DFT results

With harmonic transition-state theory on RPBE//rev-vdW-DF2, we obtain for the reaction CH3CH(CH3)OH* → CH3C(CH3)OH* + H* on Rh(111) precovered with 2.5 Me-amd per nm² (1.57 nm² cell, Me-amd: N,N'-dimethylacetamidinate) (remark: may be too fast, as any rise to the separated fragments isn't counted; the reactant is unbound in this method, so this means little) a log10 of the forward rate constant in s⁻¹ (200 °C) of -5.4, a log10 of the forward rate constant in s⁻¹ (300 °C) of -2.2 and a log10 of the forward rate constant in s⁻¹ (400 °C) of 0.0.
Calculations on the surface step MoO₂F₂* + B* → MoO₂F* + BF* on an Mo(110) slab carrying 23.2 preadsorbed B atoms per nm² (slab cell with a surface area of 1.12 nm²) with harmonic transition-state theory on r2SCAN+rVV10//rev-vdW-DF2 (remark: the same calculation in rev-vdW-DF2 missed its lab check on clean surfaces' barriers; may be too fast, as any rise to the separated fragments isn't counted) yield a log10 of the forward rate constant in s⁻¹ (200 °C, per site at unit coverages) of 0.2, a log10 of the forward rate constant in s⁻¹ (300 °C, per site at unit coverages) of 2.4 and a log10 of the forward rate constant in s⁻¹ (400 °C, per site at unit coverages) of 3.9.
With harmonic transition-state theory on rev-vdW-DF2, we obtain for the reaction ZrF4* + SiI3* → ZrF3* + SiFI3* on Si-terminated ZrSi2(021) (axes c < a < b) (remark: this method missed its lab check on barriers; further bonds break past the saddle) a log10 of the forward rate constant in s⁻¹ (200 °C, per site at unit coverages) of 4.1, a log10 of the forward rate constant in s⁻¹ (300 °C, per site at unit coverages) of 5.8, a log10 of the forward rate constant in s⁻¹ (400 °C, per site at unit coverages) of 6.9 and a log10 of the backward rate constant in s⁻¹ (300 °C, per site at unit coverages) of 13.1.
Calculations on the loss of one H atom from adsorbed NH₃ to the Ir(211) surface, leaving NH₂* and H*, at a CH₂CHCH₂ precoverage of 1.8 per nm² (slab cell with a surface area of 1.09 nm²) with harmonic transition-state theory on optB88-vdW//rev-vdW-DF2 (remark: the same calculation in rev-vdW-DF2 missed its lab check on clean surfaces' barriers) yield a log10 of the forward rate constant in s⁻¹ (200 °C) of 4.7, a log10 of the forward rate constant in s⁻¹ (300 °C) of 6.2, a log10 of the forward rate constant in s⁻¹ (400 °C) of 7.2 and a log10 of the backward rate constant in s⁻¹ (300 °C, per site at unit coverages) of -0.1.